[B3LYP] Y2SrSi2 [P4mm], uniaxial [001] strain of +2%: theoretical bandgap energy = 1.07 eV
[mBJ] diphosphorus triselenide [Pnma]: theoretical bandgap energy = 0.70 eV
[HSE06@PBE] ZnSiN2 [R3m], -2.4% biaxial strain in the (0001) plane, other dimensions held: theoretical bandgap energy = 2.31 eV
[PBEsol] LiBeP [P4/nmm]: theoretical bandgap energy = 1.07 eV
[PBEsol] MoWC2 [R-3m]: theoretical bandgap energy = 0.00 eV [measured: MoWC2 (hexagonal, P-6m2): band gap = 0 eV (a metal, no gap)]
[PBE] GeSiO4 [C2]: theoretical bandgap energy = 4.03 eV
[r²SCAN+rVV10] TaInAs2Cl2 [Pm], biaxially strained by +1.6% in the (001) plane, cell otherwise fixed: theoretical bandgap energy = 0.00 eV
[LDA] Co2Th [Fd-3m]: theoretical bandgap energy = 0.00 eV